Crystal	System	Functional	Remark	Result
ZnO (zinc monoxide)	Sb substitutional on Zn, spin magnetic moments of 1 and 0 μB in charge states +2 and +1, respectively	DFT-r2SCAN	one charge is never the lowest (negative U)	mass-weighted displacement ΔQ between the charge states (+2/+1) 4.10 amu^½ Å; largest displacement of an atom between the charge states (+2/+1) 0.25 Å
the reaction SiH3CH3* → CH3* + SiH3* on Ni/Si-terminated NiSi(111) precovered with 1.9 acac per nm²	1.54 nm² cell, acac: acetylacetonate	harmonic transition-state theory on rev-vdW-DF2	this method missed its lab check on clean surfaces' barriers; only an estimate, as no saddle converged	log10 of the forward rate constant in s⁻¹ (200 °C) -5.2; log10 of the forward rate constant in s⁻¹ (300 °C) -2.4; log10 of the forward rate constant in s⁻¹ (400 °C) -0.4; log10 of the backward rate constant in s⁻¹ (300 °C, per site at unit coverages) -9.3; log10 of the reaction probability per collision from the gas (300 °C, if the layer doesn't block it) -14.5